First-principles data

We ran hybrid DFT (HSE06) on F substituting for O (next to 2 Ca and 4 Sr) in SrCaO2 (space group P4/mmm) (1 in 16) (remark: doubtful) and found that its total magnetic moment per cell is 0.000 μ_B and its largest local spin magnetic moment μ_spin is 0.000 μ_B.
We ran PET-OMAD-S (machine-learned potential) on the point defect Nb(Zr) in trigonal Zr2N2Te (space group P-3m1, trigonal) (1 in 12) and found that its ΔE_sub is 1.92 eV.
We ran DFT (r2SCAN) on the (100) surface of W5Ag2 (space group C2/m) (9.2 Å film) and found that its γ_surf is 1.56 J m⁻².
We ran hybrid DFT (HSE06) on RbCaF3 (space group P4/mbm) and found that its ΔHf is -3.57 eV atom⁻¹.
We ran hybrid DFT (HSE06) on La2Y3SbO8I2 (space group I4mm) and found that its ΔHf is -3.03 eV atom⁻¹.
We ran r2SCAN+rVV10 on the point defect Sn(Mo) in layered hexagonal MgMoN2 (1 in 8) and found that its ΔE_sub is 6.25 eV.
We ran DFT (r2SCAN) on a slab model of the (010) surface of In5Ge (about 8 Å thick, with Sn for the outermost In) (remark: doubtful) and found that its vacuum work function is 3.74 eV.
When trigonal Nb4Se7S (space group P3m1, trigonal) is calculated with r2SCAN+rVV10, the ΔHf is -1.00 eV atom⁻¹.
We ran DFT-LDA on the (110) surface of SiSn (space group I213) (10.1 Å film, hydrogen-capped) and found that its calculated band gap is 0.22 eV.
We ran vdW-DF2 on the point defect Mn(Ti)^{0} in trigonal Ba3Ti2MnO9 (space group P-3m1, trigonal) (45-atom cell) and found that its total magnetic moment per cell is 12 μ_B and its largest local spin magnetic moment μ_spin is 2.518 μ_B.
When the point defect Y(In) in delafossite copper indium oxide (space group R-3m, rhombohedral) (1 in 7) is calculated with BEEF-vdW (remark: doubtful: it includes the strain energy of another functional's geometry), the ΔE_sub is -4.92 eV.
We ran DFT (PBEsol) on the point defect Ni(Mo)^{0} in cubic MoNi7 (space group Fm-3m, cubic) (32-atom cell) and found that its density of states N(E) averaged over approximately EF ± 0.4 eV is 1.492 states/eV per atom, its spin polarisation of the electronic states near the Fermi level is -30.80 %, its total magnetic moment per cell is 9.392 μ_B and its largest local spin magnetic moment μ_spin is 0.722 μ_B.
We ran SevenNet-l3i5 (machine-learned potential) on the point defect P(In)^{0} (site 2 of 8) in rhombohedral In8P3As5 (space group R3m, rhombohedral) (48-atom cell, from the pure elements) and found that its energy of formation is 1.47 eV.
We ran optPBE-vdW on the point defect v(Ru)^{0} (site 4 of 4) in tetragonal Ru4IrNiAl6 (space group P4mm, tetragonal) (48-atom cell, from the pure elements) (remark: doubtful: it includes the strain energy of another functional's geometry) and found that its energy of formation is 1.15 eV.
When C15 NbCr2 (space group Fd-3m, cubic) is calculated with hybrid DFT (HSE06), the density of states N(E) averaged over approximately EF ± 0.4 eV is 0.670 states/eV per atom.
We ran DFT (PBEsol) on the (0 1 0) surface of monoclinic potassium cyanide (KCN) (space group Cc, monoclinic) (10.9 Å film) and found that its γ_surf is 0.19 J m⁻².
We ran hybrid DFT (HSE06) on the (11-20) trigonal CaPdSeO6 surface (space group P312, trigonal) (10.0 Å film) and found that its electron affinity is 5.41 eV.
We ran DFT (PBEsol) on the point defect O(i)^{0} in monoclinic La6PtSe5 (space group C2/m, monoclinic) (36-atom cell, from the pure elements) and found that its energy of formation is -3.97 eV.
When the (11-20) hexagonal YHfPt4Ga2 surface (space group P-6m2, hexagonal) (6.4 Å film) is calculated with hybrid DFT (HSE06), the vacuum work function is 4.16 eV.
When the point defect Sb(V) in bcc vanadium metal (1 in 32) is calculated with DFT (r2SCAN), the ΔE_sub is -0.88 eV.
When the (1 0 0) orthorhombic Pd3Se surface (space group Cmcm, orthorhombic) (7.7 Å film) is calculated with DFT (r2SCAN), the avg. NN distance rNN is 2.396 Å, the film thickness measured between the outermost atomic centers is 6.425 Å and the minimum nearest-neighbour distance is 2.358 Å.
We ran vdW-DF2 on the (11-20) rhombohedral PbSnTe2 surface (space group R3m, rhombohedral) (4.4 Å film) and found that its IP is 5.09 eV.
We ran PBEsol+DMFT on tetragonal TaNi7As2 (space group I4/mmm, tetragonal) and found that its largest persistent d-electron local moment in the paramagnet is 0.107 μ_B and its largest instantaneous d-shell magnetic moment is 1.036 μ_B.
When Pd2NiAu (space group R-3m) is calculated with PBEsol+DMFT, the largest persistent d-electron local moment in the paramagnet is 0.878 μ_B and the largest instantaneous d-shell magnetic moment is 1.056 μ_B.